First-principles data

1. Si, complex of Au on a lattice site and F in an interstitial position, charge 0, spin 1, about Cs symmetry, nucleus: Si with 3 Si at 2.33 to 2.34 Å and 1 Au at 2.43 Å, with the most spin, mean of 3 alike: DFT-HSE06 (remark: the ground state is unsure; the isotropic part lacks core polarization) ²⁹Si isotropic hf coupling (Axx + Ayy + Azz)/3 -49.0 MHz, anisotropic ²⁹Si hyperfine constant b (A∥ = a + 2b) -17.7 MHz